{"compound": "0.25 ML O(hcp)/Ru(0001)-(2×2)", "system": "surface Ru atom (bonded to H and 9 Ru, and to C of the adsorbate; 1.2 Å below the adsorbate-free surface's top heavy atom) beside the adsorbed product of the step Ru(EtCp)2 → C14H17Ru* + H* (Ru(EtCp)2 dissociates at a C-H bond of an ethyl's CH3), coverage = 0.99/nm2", "method": "r2SCAN+rVV10", "remark": "the product may have lower forms", "bond length Ru-H [Å]": 2.06, "shortest bond length Ru-Ru [Å]": 2.59, "longest bond length Ru-Ru [Å]": 2.72, "bond length Ru-C (to the adsorbate) [Å]": 2.50}